Calculated properties

the gas-phase reaction InMe2(dmp) + H2O → InMe2(OH) + NMe2Pr, dmp: 3-dimethylaminopropyl
functional: r2SCAN-D4//PBE0-D3(BJ)
remark: not checked against measurements; the barrier from the reactants' complex may be much higher
HTS − ΣH(separated reactants) at 298 K, one step: 52.8 kJ/mol

β-Si₃N₄, Rh substituting for Si, net spin moment: 0 μB for charge +1, 1 μB for charge 0
functional: DD-r2SCAN
remark: such values missed their lab check
PL band width W(0 K) for electron capture by the +1 state: 0.52 eV
emission FWHM at 0 K for hole capture in charge state 0: 0.51 eV

InGaZnO₄ in the amorphous phase, O atom (bonded to 1 In and 2 Zn at 1.92 to 2.04 Å), defect-free quenched configuration #7
functional: HSE06 on r2SCAN geometries
remark: such values missed their lab check; a learned potential made the glass
C_Q (e²qQ/h) of ¹⁷O: 5.97 MHz

the reaction Mo(CH3)Cl4* → MoCl4* + CH3* on Mo(321)
functional: harmonic transition-state theory on optB88-vdW//rev-vdW-DF2
remark: the same calculation in rev-vdW-DF2 missed its lab check on barriers; only an estimate, as no saddle converged
log10 of the rate constant of the forward reaction in s⁻¹ at 200 °C: 9.4
log10 of the rate constant of the forward reaction in s⁻¹ at 300 °C: 10.0
log10 of the rate constant of the forward reaction in s⁻¹ at 400 °C: 10.4
log10 kb (s⁻¹ per site, unit coverages) at 300 °C: -0.7

Si dangling bond backed by two C and one N near the nitrided SiO2/4H-SiC(11-20) interface, 0.6 Å into the 4H-SiC from interface 1, total charge 0, reaction: Si• + HF → Si-F + H
functional: LC-ωPBE
remark: one path at one site in one model; not checked against measurements
forward barrier height: 0.80 eV

clean Cu(111), surface Cu atom (bonded to 9 Cu, and to Cl of the adsorbate; level with the adsorbate-free surface's top heavy atom; one of 9 alike) beside reacted AsCl3 (split into As (on Cu) and 3 × Cl (on Cu)), θ = 1.14 nm⁻²
functional: r2SCAN ΔSCF on r2SCAN+rVV10 geometries
remark: its lab check passed, but had no case like this; other products may be lower
Cu 2p3/2 binding energy (referenced to the Fermi level, calibrated to one measured line): 932.59 eV
Cu 2p3/2 binding energy shift relative to the substrate peak: -0.21 eV
Cu 2p3/2 BE shift from the substrate line (initial-state part only): -0.35 eV
screening component of the substrate-referenced copper 2p3/2 binding-energy shift: 0.14 eV

rearranged surface-fluorinated m-HfO₂(1̄11) slab bearing F, with a further 2 F substituted for each of 0.8 O atoms per nm², reaction O(surface) + F2(g) → 2 F(surface) + 1/2 O2(g), 1.31 nm² supercell
functional: HSE06//r2SCAN+rVV10
remark: not checked against measurements; a rebuilt layer, which a real surface needn't reach
avg. reaction energy, zero to current coverage: -4.39 eV

non-polar orthorhombic (Pbcn) HfO2 with Zr on 25% of the cation sites, with the dopants filling adjacent cation planes in turn, normal to the polar phase's a axis, Hf₂₄Zr₈O₆₄ cell at its equilibrium lattice parameters
functional: DFT (r2SCAN)
calculated bandgap energy (counting any defect levels): 5.1 eV

CH3N adsorbed on Si-terminated ZrSi2(021) (axes c < a < b)
functional: rev-vdW-DF2
remark: this method missed its lab check
formation energy w.r.t. CH₄(g) + NH₃(g) + H₂(g): -0.14 eV

Zr-substituted perovskite BaTiO₃ (3 Zr on Ti sites per 8 formula units), one fully relaxed SQS supercell, Cm symmetry, apc ≤ bpc ≤ cpc
functional: DFT (LDA)
remark: not checked against measurements
a-axis lattice constant: 4.002 Å
b: 4.052 Å
c-axis lattice constant: 4.052 Å
V per formula unit: 65.72 Å3
mean octahedron–anion–octahedron bond angle: 174.1 °
maximum angular distortion of the unit cell from 90°: 0.2 °

Bi adatom defect in free-standing monolayer GaSe
functional: hybrid DFT (HSE06)
remark: the defect holds the carrier little better than the perfect sheet does; such values missed their lab check
(+/2+) charge transition level above the VBM: -0.53 eV
(+/2+) charge transition level below the CBM: 3.37 eV
CTL (+2/+1) w.r.t. vacuum: -6.84 eV

amorphous SiO2 with 4.1 OH per nm², tricarbonyl(cycloheptatriene)molybdenum adsorbed on a full inhibitor layer of butylphosphonic acid (bound by BuPO3H2 + OH* → PC4H10O3* + H2O; 3.4 per nm²), 1.45 nm² cell
functional: transition-state theory on r2SCAN+rVV10
remark: not checked against measurements; one patch of a glass that a learned potential made; the slab has a lower form; with estimated vibrations
activation energy for molecular desorption from the Arrhenius equation at 250 °C: 0.53 eV
log10 A (s⁻¹), molecular desorption, 250 °C: 17.9
base-10 logarithm of the rate constant for desorption of the intact molecule in s⁻¹ at 150 °C: 11.5
base-10 logarithm of the rate constant for desorption of the intact molecule in s⁻¹ at 250 °C: 12.8

Si(100)-2×1 surface with one OH and one H per dimer and all OH groups aligned on one side of the row, reaction O-H* + SiH(NMe2)3 → O-SiH(NMe2)2* + HNMe2 (first ligand exchange), cell area 1.18 nm²
functional: HSE06-D3(BJ)//r2SCAN+rVV10 with a ωB97M-V cluster correction
remark: not checked against measurements
reactant adsorption energy (negative if bound): -0.81 eV
reaction energy from separated reactants to separated products: -1.26 eV
energy of reaction with all products still adsorbed, relative to the isolated reactants: -1.69 eV
desorption energy E_des of the gaseous product: 0.43 eV

In-Ga-Zn oxide (amorphous, 3:1:1 metal atomic ratio), O atom (of those within 4 Å) whose 1s level changes most at an O vacancy (charge 0)
functional: r2SCAN with a full core hole
remark: such values missed their lab check; a learned potential made the glass; some sites may ionize in a larger cell; some sites include a lasting rearrangement of the glass
normalized first moment of the O K-edge absorption spectrum over 528–548 eV (1 eV broadening, calibrated to the measured ZnO peak, 16-site average): 538.42 eV
normalized first moment of the O K-edge XAS over 528–548 eV (1 eV broadening, energy axis aligned to the experimental ZnO peak, lowest of 16 sites): 538.00 eV
spectral centre of mass of the O K-edge absorption (528 to 548 eV, 1 eV smearing, calibrated using the measured peak of ZnO, maximum among 16 sites): 538.71 eV
site-to-site variation (1σ) in the O K-edge XAS centroid energy across 16 sites: 0.22 eV
centre of gravity of the oxygen K-edge absorption spectrum over 528–548 eV, with 1 eV broadening and calibration to the measured peak of ZnO, averaged across the 3 sites with 3 In as bonded neighbours: 538.45 eV
O K-edge XAS centroid (528–548 eV, 1 eV broadening, calibrated to the measured ZnO peak), averaged over the 3 sites bonded to 3 In and 1 Ga: 538.16 eV

interstitial-site O at the 70° asymmetric boundary joining (10 6̄ 4̄ 1) and (8 6̄ 2̄ 9̄) grain surfaces in Ru (hcp), MLIP stability rank 41/137 (rank 1 most stable), solute coverage 0.99 atoms/nm²
functional: DFT-PBEsol
remark: not checked against measurements; it moved off that site as it relaxed
impurity segregation energy from the most stable site in the ruthenium bulk (negative if the impurity is bound): -1.85 eV

gas-phase dissociative electron attachment e⁻ + SiF2(NEtMe) → SiF(NEtMe) + F⁻
functional: r2SCAN-D4//ωB97X-D3(BJ)
remark: not checked against measurements
minimum energy thermochemically required for the reaction at 0 K: 1.43 eV